Calculated properties

crystal; space group; functional; remark; ΔE_mix vs. Im-3m Mo and Im-3m Au [meV per atom]
cubic MoAu3; No. 225; DFT (PBE); "not the ground state; doubtful: the cell and its end members may not have kept one structure"; 368.7